Simulation summary

compound	space group	system	functional	remark	result
LiLa2RuO6	C2/m	-	TASK	not the ground state	magnetic moment per atom 0.30 μB/atom
NbZrGe$_{2}$Sb$_{2}$	P4mm, No. 99	-	PBEsol	-	bulk modulus B$_{0}$ 122 GPa
Co2SnSi2	P-3m1	-	PBEsol	-	mean atomic volume 13.8 Å^3/atom
Zn$_{2}$LaMg$_{2}$	I4/mmm, No. 139	(110) in-plane biaxial strain of -3%	HSE06	doubtful	E$_{strain}$ 14.81 meV/atom
ordered Mg$_{0.8}$Zn$_{0.2}$Te	R3m, No. 160	-	r2SCAN	-	crystallographic density D$_{x}$ 4.064 g/cm^3; mean nearest-neighbour (NN) spacing 2.751 Å; lattice constant a 4.516 Å; lattice parameter c 55.58 Å; mean Te-site bond distance (CN = 4) 2.770 Å
CuPd$_{2}$	P6$_{3}$/mmc, No. 194	-	r2SCAN	-	average DOS within approximately ±0.2 eV of the Fermi level 1.002 states/eV per atom; unscreened plasma energy averaged over polarisation directions 6.402 eV; intraband plasma energy for polarisation parallel to the basal plane 6.860 eV; intraband plasma energy for polarisation parallel to the c axis 5.371 eV; product of resistivity and electron mean free path, averaged over directions 6.488 10⁻¹⁶ Ω m²; in-plane ρλ product 5.608 10⁻¹⁶ Ω m²
thiophosphoryl fluoride	Pmn2$_{1}$, No. 31	pressurized to 0.5 GPa	rVV10	-	lowest optical-branch frequency at the BZ center (negative for an imaginary mode) 43.44 1/cm
Sr$_{2}$MgSb$_{2}$	P$\bar{3}$m1, No. 164	-	PET-OMAD-S (machine-learned potential)	-	mean atomic volume 33.4 Å^3/atom